Simulation summary

r²SCAN+rVV10 gives the (101) surface of Pr4N2Te3 [Pnma] (ending in 2 Te over Te) a shift of the outer Te atoms toward the vacuum, relative to the slab midplane of -0.21 Å.